Simulation summary

Crystal & Symmetry & System & Method & Remark & Result & experiment \\
\hline
Ru & - & (001) film, about 9 Å thick & PBE & - & computed energy gap 0.00 eV & - \\
Al$_4$W & No. 87 & - & PBE & - & lattice parameter along the a axis 6.568 Å; c 3.586 Å; ρ$_{calc}$ 6.265 g/cm³; average distance from each atom to its closest neighbor 2.667 Å; shortest interatomic distance 2.648 Å & Al4W (Cm): density 6.04 g/cm³ (X-ray) \\
CuAgCo (110) surface & No. 107 & slab thickness = 5.5 Å & PW91 & - & work function 4.30 eV & - \\
SnWO5 & Pm & Ta substituting for W (site 1 of 2), 1 in 4 & vdW-DF-cx & doubtful: it includes the strain energy of another functional's geometry & energy of substitution -1.24 eV & - \\